First-principles data

r²SCAN-D4//PBE0-D3(BJ) run on gas-phase reaction CHCCHCHCCH → CHCCHCCCH + H finished: ΔrH(298 K) = 391.7 kJ mol⁻¹